Calculated properties

Calculations on BiAgCa (F-43m) with PBEsol yield a bulk modulus B0 of 51 GPa.
With MACE-MPA-0 (machine-learned potential), we obtain for MgPb4Se2Te3 (R3m) a bulk modulus B0 of 41 GPa.
With PET-OMat-S (machine-learned potential), we obtain for NiCuSrP2 (I-4m2) a bulk modulus B0 of 91 GPa.
With SevenNet-0 (machine-learned potential), we obtain for Al2TiIn3Sb6 (Pmm2) a bulk modulus B0 of 43 GPa.